DFT results

We ran PBE+U on alpha-sodium metavanadate and found that its calculated gap between occupied and unoccupied bands at the sampled k-points (may overestimate the band gap, reported as 0 below 0.1 eV) is 3.26 eV. We ran PBE+U on CaV4Ag3O12 [Im-3] and found that its calculated gap between occupied and unoccupied bands at the sampled k-points (may overestimate the band gap, reported as 0 below 0.1 eV) is 0.00 eV. We ran PBE+U on Mn3Ag4ZnO8 [C2/m] and found that its calculated gap between occupied and unoccupied bands at the sampled k-points (may overestimate the band gap, reported as 0 below 0.1 eV) is 0.00 eV. When Rb2Ag4Mn2O5 [P21/c] is calculated with r2SCAN, the calculated gap between occupied and unoccupied bands at the sampled k-points (may overestimate the band gap, reported as 0 below 0.1 eV) is 0.72 eV. When Zn2MnAs2O9 [I4cm] is calculated with r2SCAN, the calculated gap between occupied and unoccupied bands at the sampled k-points (may overestimate the band gap, reported as 0 below 0.1 eV) is 0.00 eV. We ran PBE+U on K2VGe3O9 [P63/m] and found that its calculated gap between occupied and unoccupied bands at the sampled k-points (may overestimate the band gap, reported as 0 below 0.1 eV) is 1.77 eV. We ran PBE+U on Cu2FeOF5 [P31] and found that its calculated gap between occupied and unoccupied bands at the sampled k-points (may overestimate the band gap, reported as 0 below 0.1 eV) is 0.48 eV.